Simulation summary

According to HSE06, YAu5 (F-43m) has a DOS near EF (about ±0.2 eV) of 0.515 states/eV per atom.
According to BEEF-vdW, HgZn3S2Se2 (Pmm2, no. 25) has a VRH shear modulus G of 23.10 GPa, a Young's modulus (Voigt–Reuss–Hill average) of 60.80 GPa, a Poisson's ratio from the Hill-averaged bulk and shear moduli of 0.316, a polycrystalline longitudinal elastic wave velocity vl of 3.999 km s⁻¹ and a S-wave velocity of the polycrystalline material of 2.075 km s⁻¹.
At the SOGGA level, SnGe4 (Imma, no. 74) (-1.2% equibiaxial strain in (100)) shows a DOS near EF (about ±0.2 eV) of 0.055 states/eV per atom.
According to vdW-DF3-opt1, Mg3HgS4 (Cmmm, no. 65) (shear strain of +3.6% between the [100] and [010] directions) has an elastic strain energy of 3.147 meV/atom and a shearing stress (τ) of 1.516 GPa.